Relaxed structures from a DFT study of a Ge dangling bond (backed by three Ge) near the interface of GeO2 on Ge(001)

They can include metastable forms and reference structures, such as a clean host or a free molecule. Learned potentials proposed many of the starting structures, and made any amorphous part.

A reaction's end (FGe124H5O63), relaxed in r2SCAN:
193
Lattice="11.3532 0 0 0 11.3532 0 0.4811 -0.3806 28.5721" pbc="T T T"
O 5.025 4.814 0.106
H 4.393 9.307 0.077
O 5.798 0.589 0.572
O 3.168 2.827 0.822
O 8.571 8.229 0.802
F 11.23 5.632 1.207
Ge 7.216 1.377 1.316
Ge 2.041 7.446 1.272
Ge 9.767 9.466 1.313
Ge 1.99 1.638 1.441
Ge 4.283 4.033 1.514
Ge 3.875 9.17 1.489
Ge 10.118 4.298 1.601
Ge 7.445 7.111 1.666
Ge 0.211 8.398 2.649
Ge 8.608 11.187 2.646
Ge 2.948 5.65 2.738
Ge 3.068 11.175 2.713
Ge 0.209 2.725 2.777
Ge 5.911 2.789 2.838
Ge 5.736 8.359 2.869
Ge 8.702 5.597 3.069
Ge 10.064 1.257 4.1
Ge 1.522 9.884 4.149
Ge 4.493 1.256 4.166
Ge 1.564 4.211 4.192
Ge 7.194 9.863 4.174
Ge 4.396 6.908 4.282
Ge 10.229 7.047 4.259
Ge 7.234 4.157 4.35
Ge 3.022 2.727 5.536
Ge 8.707 2.686 5.615
Ge 2.959 8.425 5.581
Ge 8.684 8.454 5.567
Ge 0.114 11.254 5.598
Ge 5.798 5.549 5.733
Ge 0.202 5.583 5.687
Ge 5.857 11.253 5.665
Ge 1.57 1.335 6.972
Ge 10.106 4.138 7.036
Ge 7.274 7.028 7.014
Ge 4.402 9.819 7.02
Ge 10.07 9.841 7.05
Ge 7.286 1.304 7.069
Ge 4.388 4.099 7.082
Ge 1.608 7.004 7.077
Ge 2.978 -0.093 8.398
Ge 0.183 2.731 8.445
Ge 8.671 5.581 8.414
Ge 5.842 8.417 8.446
Ge 8.68 -0.106 8.501
Ge 5.847 2.709 8.472
Ge 3.005 5.563 8.493
Ge 0.146 8.408 8.454
Ge 7.265 4.176 9.843
Ge 1.59 9.834 9.835
Ge 4.392 1.295 9.853
Ge 10.128 1.318 9.886
Ge 1.575 4.139 9.902
Ge 4.451 6.986 9.886
Ge 10.073 6.977 9.866
Ge 7.239 9.828 9.902
Ge 8.703 2.787 11.249
Ge 0.199 -0.128 11.278
Ge 5.773 -0.117 11.289
Ge 3.017 2.716 11.308
Ge 5.851 5.549 11.299
Ge 11.49 5.565 11.287
Ge 3.02 8.437 11.262
Ge 8.662 8.391 11.302
Ge 7.2 1.395 12.576
Ge 1.587 7.007 12.639
Ge 1.626 1.253 12.722
Ge 4.424 4.152 12.739
Ge 10.101 4.158 12.748
Ge 7.236 6.969 12.73
Ge 10.13 9.808 12.683
Ge 4.382 9.832 12.774
Ge 8.625 -0.037 13.884
Ge 5.852 2.723 14.149
Ge 11.568 2.682 14.084
Ge 2.966 5.602 14.084
Ge 11.584 8.384 14.128
Ge 8.679 5.601 14.165
Ge 5.782 8.365 14.151
Ge 2.992 -0.119 14.28
Ge 7.318 9.857 15.312
Ge 10.063 1.24 15.369
Ge 1.63 4.115 15.489
Ge 7.262 4.166 15.571
Ge 4.273 7.015 15.62
Ge 10.184 6.959 15.566
Ge 4.524 1.261 15.657
Ge 1.558 9.77 15.732
Ge 9.168 8.938 16.573
Ge 10.888 10.76 16.723
Ge 8.95 2.876 16.78
Ge 3.335 3.033 16.917
Ge 11.359 5.258 16.892
Ge 5.639 5.456 16.887
Ge 6.032 11.123 16.9
O 10.112 4.079 17.319
Ge 2.954 8.393 17.287
O 4.49 4.25 17.529
H 6.918 0.616 17.812
H 0.595 5.625 18.234
O 6.376 6.443 18.177
O 8.407 8.819 18.184
O 10.796 0.153 18.347
O 8.465 2.152 18.33
O 2.514 2.47 18.385
Ge 4.709 9.718 18.387
O 2.105 7.419 18.585
O 3.959 11.085 19.236
O 10.684 7.481 19.341
O 6.743 3.906 19.551
O 5.514 8.747 19.648
Ge 9.202 8.386 19.676
O 1.11 9.729 19.669
Ge 8.25 3.022 19.82
Ge 6.358 7.218 19.75
Ge 0.966 7.992 19.802
Ge 11.078 10.78 19.902
Ge 2.608 2.96 20.058
O 9.633 4.015 20.178
O 3.848 4.164 20.291
O 1.124 3.764 20.466
O 7.962 7.452 20.455
O 9.723 9.835 20.521
Ge 5.51 4.405 20.713
Ge 3.975 0.228 20.899
O 5.637 6.133 20.936
O 11.506 0.721 20.953
O 2.865 1.557 21.061
O 8.045 1.909 21.149
O 5.604 0.697 21.323
Ge 10.959 3.891 21.308
O 1.256 7.579 21.477
O 3.507 10.222 21.877
Ge 6.578 1.911 22.105
O 10.894 5.419 22.106
O 5.887 3.523 22.179
Ge 11.235 1.081 22.64
O 10.679 2.731 22.576
O 5.694 8.415 22.577
Ge 0.431 6.732 22.783
O 10.052 -0.025 23.236
Ge 4.426 9.501 23.167
O 3.423 2.803 23.606
O 10.45 7.57 23.604
O 1.292 0.952 23.668
O 6.998 1.52 23.735
O 7.709 6.428 23.705
Ge 6.119 7.182 23.777
O 1.706 6.26 23.891
H 3.927 3.526 23.999
O 4.673 6.151 23.966
O 3.225 8.636 24.094
O 5.029 10.831 24.133
Ge 6.567 0.096 24.641
Ge 2.102 2.21 24.575
Ge 9.246 6.735 24.6
Ge 3.188 6.951 24.554
O 7.928 10.347 24.627
O 0.977 3.518 24.828
Ge 9.532 -0.291 24.89
O 10.05 5.254 25.088
O 6.033 8.244 25.183
O 10.494 9.772 25.547
H 9.517 0.962 25.739
Ge 11.26 4.314 25.938
O 2.782 1.502 26.021
O 8.742 7.632 26.033
O 6.419 0.683 26.285
O 3.092 6.745 26.287
Ge 7.101 8.024 26.535
O 1.709 10.156 26.496
O 10.393 3.018 26.766
O 11.788 7.706 26.921
Ge 11.523 9.426 26.889
Ge 2.652 0.136 27.082
O 0.913 5.079 27.146
O 6.39 6.627 27.298
Ge 1.736 6.618 27.427
O 6.927 9.472 27.503
O 4.202 10.772 27.468
O 8.129 4.382 27.625
Ge 5.942 10.945 27.552
Ge 9.365 3.253 28.172
Ge 6.953 5.42 28.439
O 10.793 9.913 28.41
O 1.782 0.642 28.514
O 8.626 1.685 28.536

A reaction's end (FGe124H7O63), relaxed in HSE06:
195
Lattice="11.3532 0 0 0 11.3532 0 0.4811 -0.3806 28.5721" pbc="T T T"
O 8.297 1.889 0.032
H 4.32 9.283 0.086
O 4.845 5.106 0.261
O 5.851 0.488 0.576
O 3.157 2.863 0.881
O 8.443 8.46 0.903
H 11.261 5.291 1.07
Ge 7.241 1.312 1.328
Ge 2.042 7.418 1.335
Ge 9.778 9.537 1.375
Ge 1.976 1.671 1.477
Ge 3.865 9.166 1.526
Ge 4.258 4.076 1.571
Ge 10.192 4.314 1.561
Ge 7.464 7.15 1.635
Ge 0.188 8.39 2.678
Ge 3.051 11.184 2.726
Ge 8.612 11.203 2.736
Ge 0.168 2.718 2.81
Ge 5.937 2.794 2.792
Ge 2.91 5.623 2.835
Ge 5.731 8.323 2.884
Ge 8.758 5.622 3.004
Ge 4.502 1.275 4.153
Ge 10.067 1.264 4.159
Ge 1.515 4.184 4.249
Ge 7.176 9.841 4.198
Ge 1.519 9.881 4.165
Ge 7.268 4.183 4.294
Ge 4.379 6.915 4.321
Ge 10.213 7.047 4.292
Ge 3.025 2.724 5.549
Ge 8.699 2.714 5.622
Ge 2.951 8.435 5.609
Ge 8.67 8.454 5.594
Ge 0.112 11.243 5.628
Ge 5.815 5.537 5.718
Ge 0.18 5.586 5.725
Ge 5.848 11.262 5.667
Ge 1.574 1.33 6.986
Ge 7.267 7.019 7.026
Ge 4.396 9.835 7.034
Ge 7.281 1.317 7.068
Ge 4.397 4.1 7.08
Ge 10.086 4.145 7.067
Ge 1.6 7.01 7.097
Ge 10.062 9.838 7.071
Ge 2.974 -0.087 8.419
Ge 8.658 5.587 8.441
Ge 5.837 8.421 8.448
Ge 8.674 -0.094 8.505
Ge 0.18 2.733 8.451
Ge 5.844 2.712 8.48
Ge 3.01 5.566 8.493
Ge 11.491 8.409 8.474
Ge 1.583 9.838 9.848
Ge 4.389 1.302 9.865
Ge 10.124 1.324 9.893
Ge 1.575 4.144 9.902
Ge 7.254 4.178 9.858
Ge 4.447 6.993 9.889
Ge 10.067 6.982 9.884
Ge 7.234 9.834 9.902
Ge 0.191 -0.122 11.287
Ge 5.772 -0.114 11.292
Ge 3.012 2.725 11.313
Ge 8.703 2.794 11.255
Ge 5.841 5.556 11.307
Ge 11.491 5.568 11.292
Ge 3.016 8.441 11.268
Ge 8.657 8.402 11.309
Ge 7.2 1.398 12.575
Ge 1.585 7.013 12.644
Ge 1.621 1.262 12.724
Ge 4.414 4.16 12.745
Ge 7.232 6.978 12.731
Ge 10.124 9.816 12.693
Ge 10.1 4.164 12.752
Ge 4.378 9.838 12.775
Ge 8.622 -0.026 13.892
Ge 5.848 2.724 14.139
Ge 11.567 2.691 14.089
Ge 2.959 5.609 14.095
Ge 11.581 8.392 14.128
Ge 8.676 5.61 14.162
Ge 5.781 8.374 14.15
Ge 2.987 -0.111 14.273
Ge 7.31 9.871 15.315
Ge 10.059 1.256 15.374
Ge 1.62 4.123 15.5
Ge 4.518 1.269 15.644
Ge 7.254 4.169 15.556
Ge 4.276 7.028 15.618
Ge 10.178 6.972 15.563
Ge 1.551 9.784 15.721
Ge 9.171 8.96 16.564
Ge 10.892 10.78 16.73
Ge 8.935 2.886 16.779
Ge 6.018 -0.218 16.903
Ge 3.337 3.036 16.908
Ge 11.339 5.268 16.894
Ge 5.641 5.458 16.874
O 10.079 4.104 17.303
Ge 2.952 8.409 17.262
O 4.493 4.252 17.498
H 6.906 0.634 17.807
H 0.573 5.631 18.237
O 6.407 6.401 18.174
O 8.419 8.837 18.174
O 8.448 2.15 18.319
O 10.827 0.155 18.361
O 2.559 2.45 18.384
Ge 4.698 9.722 18.385
O 2.086 7.43 18.535
O 10.679 7.503 19.324
O 3.961 11.053 19.283
O 6.747 3.885 19.569
O 5.511 8.711 19.598
Ge 6.373 7.205 19.725
Ge 9.204 8.406 19.663
O 1.114 9.72 19.666
Ge 8.244 2.994 19.821
Ge 0.965 7.989 19.765
Ge 11.102 10.783 19.912
Ge 2.631 2.953 20.048
O 9.643 3.953 20.179
O 3.859 4.163 20.276
O 1.127 3.725 20.433
O 7.966 7.471 20.431
O 9.736 9.846 20.506
Ge 5.514 4.401 20.711
Ge 3.978 0.215 20.932
O 5.664 6.124 20.918
O 11.565 0.682 20.994
O 2.908 1.574 21.069
O 8.029 1.894 21.155
Ge 10.977 3.861 21.289
O 5.602 0.677 21.367
O 1.259 7.555 21.427
O 3.489 10.248 21.945
Ge 6.571 1.907 22.116
O 10.915 5.397 22.059
O 5.881 3.512 22.168
O 10.739 2.721 22.579
O 5.646 8.408 22.559
Ge 11.304 1.078 22.669
Ge 0.43 6.721 22.728
Ge 4.414 9.492 23.207
O 10.16 -0.049 23.284
O 10.443 7.547 23.537
O 3.381 2.966 23.618
O 7.684 6.409 23.61
O 1.344 1.035 23.718
Ge 6.093 7.146 23.709
O 6.959 1.538 23.757
O 1.694 6.26 23.84
O 4.652 6.114 23.899
H 3.948 3.627 24.028
O 3.238 8.602 24.141
O 5.049 10.797 24.176
Ge 9.212 6.724 24.5
Ge 3.181 6.9 24.514
Ge 2.14 2.294 24.623
O 7.947 10.381 24.584
Ge 6.576 0.101 24.654
Ge 9.541 -0.272 24.906
O 1.009 3.569 24.988
O 9.992 5.234 25.005
O 6.013 8.167 25.135
H 9.491 1.014 25.706
O 10.432 9.812 25.676
Ge 11.149 4.323 25.94
O 8.73 7.663 25.895
O 2.895 1.608 26.037
O 3.083 6.57 26.233
O 6.449 0.633 26.311
O 1.657 10.393 26.419
Ge 7.1 7.962 26.465
O 10.268 3.081 26.792
O 0.633 7.872 26.924
Ge 11.575 9.554 26.936
Ge 2.696 0.246 27.092
O 0.636 5.292 27.185
O 6.519 6.479 27.154
Ge 1.799 6.667 27.43
O 6.846 9.373 27.456
O 4.2 10.797 27.483
Ge 5.947 10.889 27.557
H 10.752 5.803 27.81
O 7.798 3.977 27.925
F 9.846 5.93 28.15
Ge 9.312 3.166 28.278
O 1.813 0.728 28.515
Ge 6.921 5.398 28.467
O 10.906 9.953 28.5

A reaction's end (FGe124H7O63), relaxed in HSE06:
195
Lattice="11.3532 0 0 0 11.3532 0 0.4811 -0.3806 28.5721" pbc="T T T"
O 1.406 0.869 0.03
O 8.151 2.063 0.005
H 4.353 9.365 0.109
O 5.011 4.833 0.157
O 5.808 0.562 0.555
O 8.582 8.241 0.84
O 3.211 2.771 0.89
F 11.255 5.588 1.217
Ge 7.201 1.359 1.326
Ge 2.034 7.44 1.286
Ge 9.768 9.483 1.341
Ge 2.022 1.6 1.505
Ge 3.865 9.172 1.527
Ge 4.283 4.022 1.552
Ge 10.118 4.281 1.614
Ge 7.451 7.119 1.677
Ge 0.21 8.4 2.666
Ge 8.597 11.188 2.674
Ge 0.206 2.703 2.793
Ge 2.936 5.643 2.755
Ge 3.078 11.157 2.791
Ge 5.915 2.776 2.859
Ge 5.737 8.353 2.886
Ge 8.705 5.596 3.076
Ge 10.063 1.248 4.123
Ge 4.506 1.254 4.207
Ge 1.555 4.2 4.207
Ge 1.515 9.866 4.187
Ge 7.189 9.858 4.197
Ge 4.393 6.899 4.292
Ge 10.229 7.045 4.271
Ge 7.243 4.15 4.361
Ge 3.022 2.726 5.553
Ge 8.712 2.683 5.631
Ge 2.961 8.411 5.601
Ge 8.684 8.45 5.579
Ge 0.108 11.245 5.623
Ge 5.8 5.54 5.74
Ge 0.2 5.579 5.699
Ge 5.866 11.248 5.696
Ge 1.569 1.332 6.983
Ge 7.273 7.023 7.021
Ge 4.4 9.814 7.036
Ge 7.293 1.304 7.09
Ge 4.388 4.097 7.094
Ge 10.105 4.137 7.05
Ge 1.608 6.996 7.093
Ge 10.064 9.834 7.068
Ge 2.977 -0.094 8.408
Ge 8.67 5.582 8.422
Ge 8.683 -0.107 8.519
Ge 0.184 2.73 8.456
Ge 5.848 2.709 8.483
Ge 3.006 5.559 8.506
Ge 0.145 8.404 8.465
Ge 5.844 8.414 8.454
Ge 1.588 9.834 9.842
Ge 4.391 1.295 9.86
Ge 10.131 1.319 9.897
Ge 1.575 4.137 9.912
Ge 7.264 4.178 9.85
Ge 4.452 6.986 9.892
Ge 10.072 6.977 9.875
Ge 7.237 9.826 9.911
Ge 0.199 -0.127 11.286
Ge 5.773 -0.117 11.293
Ge 3.017 2.716 11.315
Ge 8.705 2.791 11.252
Ge 5.85 5.551 11.304
Ge 11.491 5.566 11.292
Ge 3.021 8.439 11.264
Ge 8.663 8.393 11.309
Ge 7.201 1.398 12.574
Ge 1.589 7.011 12.638
Ge 1.626 1.254 12.726
Ge 4.422 4.156 12.742
Ge 10.102 4.161 12.75
Ge 7.235 6.973 12.731
Ge 10.129 9.812 12.69
Ge 4.38 9.834 12.775
Ge 8.624 -0.029 13.886
Ge 5.852 2.724 14.141
Ge 11.569 2.686 14.084
Ge 2.965 5.61 14.085
Ge 5.782 8.37 14.149
Ge 11.587 8.389 14.124
Ge 8.68 5.606 14.16
Ge 2.991 -0.118 14.278
Ge 7.314 9.867 15.309
Ge 10.059 1.253 15.37
Ge 1.626 4.122 15.487
Ge 4.522 1.267 15.644
Ge 7.259 4.171 15.558
Ge 4.274 7.027 15.617
Ge 10.184 6.969 15.555
Ge 1.556 9.775 15.725
Ge 9.174 8.953 16.557
Ge 10.893 10.774 16.718
Ge 8.941 2.888 16.779
Ge 6.025 -0.219 16.897
Ge 3.339 3.038 16.9
Ge 11.35 5.266 16.883
Ge 5.642 5.463 16.872
O 10.092 4.102 17.296
Ge 2.952 8.401 17.277
O 4.5 4.248 17.49
H 6.914 0.631 17.804
H 0.591 5.633 18.222
O 6.385 6.431 18.165
O 8.428 8.826 18.168
O 10.822 0.148 18.347
O 8.451 2.172 18.324
O 2.545 2.468 18.374
Ge 4.699 9.733 18.384
O 2.099 7.416 18.556
O 10.682 7.484 19.327
O 3.967 11.085 19.257
O 6.755 3.926 19.563
O 5.522 8.741 19.605
O 1.114 9.705 19.639
Ge 6.367 7.224 19.724
Ge 9.21 8.394 19.659
Ge 8.25 3.032 19.819
Ge 0.965 7.976 19.777
Ge 11.106 10.772 19.895
Ge 2.626 2.976 20.036
O 9.648 3.994 20.177
O 3.857 4.184 20.257
O 1.129 3.752 20.431
O 7.964 7.469 20.427
O 9.744 9.836 20.496
Ge 5.51 4.427 20.701
Ge 3.988 0.246 20.908
O 5.641 6.15 20.909
O 11.586 0.669 20.969
O 2.914 1.601 21.06
O 8.032 1.933 21.151
O 5.611 0.712 21.338
Ge 10.979 3.876 21.292
O 1.234 7.57 21.451
O 3.511 10.26 21.901
Ge 6.571 1.939 22.105
O 10.926 5.392 22.101
O 5.871 3.541 22.159
O 10.727 2.7 22.543
Ge 11.31 1.065 22.641
O 5.666 8.428 22.583
Ge 0.42 6.733 22.763
O 10.152 -0.055 23.245
Ge 4.421 9.525 23.183
O 10.426 7.549 23.575
O 1.353 0.988 23.683
O 6.971 1.566 23.74
O 3.451 2.848 23.712
O 7.678 6.432 23.67
Ge 6.095 7.188 23.762
O 1.696 6.298 23.875
O 4.648 6.171 23.965
H 3.935 3.578 24.105
O 3.23 8.657 24.11
O 5.049 10.842 24.141
Ge 6.577 0.13 24.632
Ge 2.114 2.237 24.635
Ge 9.213 6.719 24.559
Ge 3.17 6.973 24.552
O 7.938 10.396 24.56
Ge 9.539 -0.272 24.869
O 0.961 3.518 24.871
O 10.007 5.237 25.037
O 6.034 8.228 25.175
O 10.418 9.795 25.629
H 9.515 1.011 25.675
Ge 11.207 4.33 25.925
O 8.715 7.594 25.999
O 2.741 1.545 26.109
O 6.463 0.671 26.288
O 3.057 6.757 26.28
Ge 7.092 8 26.524
O 1.655 10.243 26.452
O 10.335 3.049 26.757
Ge 11.508 9.491 26.925
O 11.803 7.788 26.983
Ge 2.683 0.122 27.096
O 0.817 5.176 27.104
O 6.386 6.619 27.308
Ge 1.715 6.655 27.427
O 4.238 10.731 27.367
O 6.931 9.449 27.481
Ge 5.965 10.925 27.535
O 8.099 4.368 27.677
H 1.169 2.654 28.227
Ge 9.346 3.249 28.19
H 1.408 3.355 28.288
Ge 6.934 5.426 28.461
O 10.805 9.954 28.461

A reaction's end (FGe124H5O63), relaxed in HSE06:
193
Lattice="11.3532 0 0 0 11.3532 0 0.4811 -0.3806 28.5721" pbc="T T T"
O 8.156 2.064 0.008
O 5.019 4.835 0.143
H 4.363 9.33 0.091
O 5.813 0.569 0.566
O 8.572 8.243 0.835
O 3.161 2.834 0.861
F 11.238 5.617 1.212
Ge 7.207 1.365 1.331
Ge 2.033 7.439 1.286
Ge 9.769 9.473 1.335
Ge 1.985 1.643 1.459
Ge 4.277 4.038 1.536
Ge 3.861 9.171 1.509
Ge 10.116 4.301 1.615
Ge 7.444 7.119 1.674
Ge 0.207 8.397 2.664
Ge 3.056 11.177 2.733
Ge 8.603 11.189 2.665
Ge 0.202 2.725 2.792
Ge 5.903 2.783 2.847
Ge 2.942 5.654 2.755
Ge 5.731 8.36 2.878
Ge 8.697 5.602 3.078
Ge 10.059 1.257 4.113
Ge 4.485 1.256 4.179
Ge 1.558 4.212 4.204
Ge 1.514 9.883 4.162
Ge 7.187 9.863 4.186
Ge 4.391 6.912 4.293
Ge 10.224 7.049 4.27
Ge 7.23 4.155 4.354
Ge 3.016 2.729 5.543
Ge 8.703 2.687 5.622
Ge 2.954 8.427 5.589
Ge 8.678 8.455 5.574
Ge 0.106 11.252 5.608
Ge 5.794 5.548 5.737
Ge 0.196 5.583 5.696
Ge 5.851 11.253 5.675
Ge 1.565 1.335 6.975
Ge 10.099 4.138 7.042
Ge 7.27 7.027 7.016
Ge 4.396 9.819 7.027
Ge 7.281 1.305 7.074
Ge 4.383 4.099 7.085
Ge 1.603 7.006 7.083
Ge 10.062 9.84 7.056
Ge 2.972 -0.091 8.4
Ge 0.178 2.731 8.447
Ge 8.666 5.583 8.416
Ge 5.838 8.417 8.446
Ge 8.674 -0.105 8.505
Ge 5.842 2.711 8.474
Ge 3 5.563 8.495
Ge 11.493 8.408 8.457
Ge 7.259 4.178 9.842
Ge 1.584 9.835 9.834
Ge 4.386 1.296 9.853
Ge 10.123 1.319 9.886
Ge 1.57 4.139 9.901
Ge 4.447 6.987 9.883
Ge 10.068 6.979 9.867
Ge 7.233 9.828 9.902
Ge 8.7 2.789 11.244
Ge 0.193 -0.127 11.276
Ge 5.768 -0.118 11.285
Ge 3.011 2.718 11.306
Ge 5.844 5.55 11.296
Ge 11.486 5.565 11.284
Ge 3.016 8.438 11.256
Ge 8.658 8.394 11.302
Ge 7.196 1.396 12.567
Ge 1.585 7.008 12.63
Ge 1.621 1.253 12.717
Ge 4.418 4.154 12.734
Ge 10.097 4.158 12.741
Ge 7.23 6.971 12.724
Ge 10.126 9.811 12.682
Ge 4.376 9.833 12.768
Ge 8.621 -0.032 13.879
Ge 5.847 2.72 14.135
Ge 11.565 2.683 14.076
Ge 2.96 5.606 14.079
Ge 5.777 8.367 14.142
Ge 11.584 8.386 14.115
Ge 8.674 5.602 14.152
Ge 2.986 -0.12 14.27
Ge 7.31 9.863 15.302
Ge 10.057 1.249 15.363
Ge 1.623 4.116 15.48
Ge 10.181 6.964 15.544
Ge 4.517 1.263 15.64
Ge 7.255 4.165 15.552
Ge 4.269 7.021 15.611
Ge 1.553 9.769 15.718
Ge 9.17 8.945 16.549
Ge 10.888 10.765 16.708
Ge 8.94 2.884 16.773
Ge 6.022 -0.225 16.891
Ge 3.332 3.032 16.9
Ge 11.347 5.264 16.874
Ge 5.637 5.454 16.866
O 10.09 4.1 17.289
Ge 2.949 8.395 17.273
O 4.493 4.244 17.488
H 6.91 0.626 17.797
H 0.589 5.633 18.212
O 6.385 6.419 18.158
O 8.426 8.81 18.159
O 10.816 0.133 18.339
O 8.456 2.165 18.319
O 2.534 2.463 18.371
Ge 4.701 9.721 18.378
O 2.097 7.416 18.558
O 10.683 7.475 19.329
O 3.971 11.071 19.254
O 6.755 3.911 19.56
O 5.521 8.726 19.599
Ge 6.364 7.207 19.718
Ge 9.205 8.379 19.652
O 1.108 9.701 19.656
Ge 8.253 3.022 19.815
Ge 0.963 7.97 19.782
Ge 11.092 10.762 19.89
Ge 2.621 2.955 20.039
O 9.647 3.991 20.175
O 3.861 4.153 20.262
O 1.129 3.739 20.444
O 7.962 7.45 20.42
O 9.73 9.825 20.489
Ge 5.512 4.408 20.701
Ge 3.99 0.228 20.907
O 5.636 6.133 20.902
O 11.55 0.671 20.959
O 2.899 1.569 21.05
O 8.037 1.917 21.142
O 5.609 0.707 21.336
Ge 10.974 3.869 21.296
O 1.237 7.553 21.453
O 3.53 10.235 21.897
Ge 6.58 1.924 22.104
O 10.926 5.379 22.116
O 5.886 3.528 22.162
O 10.702 2.693 22.542
Ge 11.284 1.059 22.634
O 5.689 8.403 22.583
Ge 0.433 6.716 22.772
Ge 4.442 9.501 23.18
O 10.13 -0.057 23.252
O 10.446 7.532 23.596
O 1.341 0.979 23.656
O 6.987 1.543 23.736
O 3.427 2.864 23.651
O 7.702 6.416 23.698
Ge 6.116 7.169 23.77
O 1.716 6.278 23.875
O 4.67 6.15 23.971
H 3.935 3.57 24.06
O 3.248 8.635 24.107
O 5.065 10.819 24.138
Ge 6.585 0.117 24.642
Ge 2.111 2.233 24.592
Ge 9.235 6.714 24.591
Ge 3.19 6.952 24.555
O 7.949 10.384 24.608
Ge 9.557 -0.289 24.888
O 0.95 3.501 24.851
O 10.033 5.245 25.106
O 6.042 8.223 25.172
O 10.466 9.774 25.605
H 9.551 0.983 25.712
O 2.777 1.524 26.038
Ge 11.244 4.31 25.953
O 8.725 7.615 26.013
O 6.432 0.674 26.289
O 3.08 6.738 26.283
Ge 7.096 8.011 26.527
O 1.687 10.207 26.494
O 10.384 3.029 26.796
Ge 11.53 9.447 26.918
O 0.466 7.738 26.965
Ge 2.656 0.157 27.091
O 0.898 5.099 27.137
O 6.399 6.62 27.302
Ge 1.741 6.618 27.434
O 6.902 9.458 27.483
O 4.204 10.789 27.458
Ge 5.941 10.939 27.549
O 8.113 4.364 27.669
Ge 9.357 3.247 28.198
O 10.822 9.917 28.448
O 1.8 0.65 28.528
Ge 6.946 5.423 28.451
